DFT results

crystal	space group	case	functional	result	lab value
GeSi2N4	Pm	-	DFT-PBEsol	distance from germanium to the closest atom in its first coordination shell 1.794 Å; distance from Ge to its farthest first-shell neighbor 1.836 Å	-
Pb2Ge5Si5	P3m1	-	PET-OMat-S (machine-learned potential)	lowest zone-center optical phonon frequency (negative if imaginary) 25.76 cm⁻¹	-
cinnabar-type mercury(II) telluride	-	biaxially strained by -2% in the (0001) plane	HSE06@PBE	calculated band-gap energy 1.01 eV	unstrained HgTe (zincblende, F-43m): band gap 0.0 eV (298 K, zero-gap, direct)
Na3H6AsO7	R3	-	PBE0	calculated minimum direct energy gap 6.572 eV	-